compound & space group & system & functional & remark & result \\
\hline
VAgF6 & R-3, No. 148 & neutral Ag monovacancy, 32-atom supercell, referenced to the pure elements & r²SCAN & - & energy of formation 2.12 eV \\
V4ZrHf & F-43m, No. 216 & neutral vanadium-on-Zr antisite defect, 24 atoms/cell & r²SCAN & - & D(E) averaged from about 0.4 eV below to about 0.4 eV above EF 1.892 states/eV per atom \\
(110) MoSrF6 surface & I4/m, No. 87 & thickness t = 13.0 Å & BEEF-vdW & doubtful & E_vac − EF 5.15 eV \\
D019 InTi3 & P6_3/mmc, No. 194 & Sn substituting for In, 1 out of 6 & HSE06 & - & D(E) averaged from about 0.4 eV below to about 0.4 eV above EF 0.593 states/eV per atom \\